First-principles data

formula & space group & case & theory & remark & result \\
\hline
ZrGe₇ & Pmma & - & DFT (r2SCAN) & - & formation enthalpy -0.19 eV atom⁻¹ \\
MoB₂O₆ & C2 & - & AFQMC on cohesion (against r2SCAN) & - & auxiliary-field quantum Monte Carlo correction to the cohesive energy -0.08 eV atom⁻¹ \\
Tc₃La₂O₉ & P3̄c1 & element: Tc & PBEsol+U+V (U and V by linear response) & - & maximum local magnetic moment (PBEsol+U+V) 1.64 Bohr magnetons \\
ZnBaAs₂O₅ & P3₂21 & - & DFT (r2SCAN) & - & net magnetization 0.00 Bohr magnetons per atom \\
Ga₃AgY₄ & Imm2 & - & DFT (r2SCAN) & - & maximum local magnetic moment 0.06 Bohr magnetons; μ_0M 0.03 T; magnitude of the spin polarization at the Fermi level 26 %; magnetic energy difference ΔE = E_other − E_FM (lowest-energy other order) 5 meV per magnetic atom \\
K5TbCu8F32 & P422 & start: r²SCAN & GW (G₀W₀@r2SCAN) & 4f levels left out & calculated VBM–CBM gap 5.57 eV \\
RhFeO₃ & P6₃/mmc & - & r2SCAN+U & - & average volume per atom 10.8 Å3/atom \\
Co6PdPt & P4/mmm & (103) surface & DFT (r2SCAN) & - & surface energy σ 2.12 J/m² \\